Simulation summary

Compound & Theory & Remark & Rate per path of hopping along the step's foot (25 °C) [s⁻¹] & Rate per path of hopping along the step's foot (100 °C) [s⁻¹] & Rate per path of hopping along the step's foot (250 °C) [s⁻¹] & Rate per path of hopping along the step's foot (400 °C) [s⁻¹] \\
\hline
a single Fe adatom at a close-packed step of Nb(110) & transition-state theory on r²SCAN+rVV10 with PBEsol's prefactor & this method missed its lab check on barriers; the adatom is metastable, as it's lower once it enters or rearranges the surface; the slab's magnetism may be an artefact & 1.6e+06 & 2.9e+07 & 7.7e+08 & 4.8e+09 \\
single Sn atom adsorbed at an A-type, square-microfaceted step of Rh(111) & transition-state theory on r²SCAN+rVV10 with PBEsol's prefactor & this method missed its lab check on barriers; the slab's magnetism may be an artefact & 57000 & 2e+06 & 1.2e+08 & 1.1e+09 \\